First-principles data

Na3Fe(BO3)2 (space group P21/c)
functional: r2SCAN+U
largest atomic moment: 3.97 μB
magnetisation: 0.00 T
lead of parallel spins over the best other order: -8 meV per magnetic atom

orthorhombic PbGa2O4 (space group Ama2, orthorhombic)
functional: r2SCAN
calculated least direct gap: 4.00 eV

BaGaF5 (space group P212121)
functional: r2SCAN
formation energy: -3.53 eV/atom

CoPd8 (space group I4/mmm)
functional: r2SCAN
bulk modulus: 182 GPa